Calculated properties

1. MnAu2 [I4/mmm], +1.5% biaxial strain in the (001) plane: GGA-PBEsol (remark: doubtful) cell length c 8.536 Å, d_max from Mn to its first coordination shell 2.886 Å [measured: unstrained MnAu2 (MoSi2 type, I4/mmm): a = 3.37, c = 8.78 Å]
2. ordered CdSe0.5Te0.5 [R3m]: GGA-PBEsol (remark: doubtful) cell length c 21.80 Å
3. Ru, under biaxial strain of -0.8% in the (10-10) plane: GGA-PBE cell length c 4.256 Å, crystallographic density Dx 12.33 g/cc, avg. NN distance rNN 2.644 Å, smallest first-neighbour distance of ruthenium 2.644 Å, d_max from Ru to its first coordination shell 2.727 Å, lattice strain perpendicular to the (10-10) planes 0.539 % [measured: unstrained Ru (P63/mmc): a = 2.706, c = 4.281 Å (single crystal, 293 K, X-ray diffraction); unstrained Ru (hexagonal close packed, P63/mmc): density = 12.2 g/cm³]
4. LaTiAl4 [P6/mmm], +1.5% uniaxial strain parallel to [11-20]: GGA-PBEsol cell length c 6.843 Å, crystallographic density Dx 4.122 g/cc, avg. NN distance rNN 2.742 Å, smallest first-neighbour distance of aluminum 2.571 Å, d_max from Al to its first coordination shell 3.270 Å, mean lateral strain ε_lat -0.395 %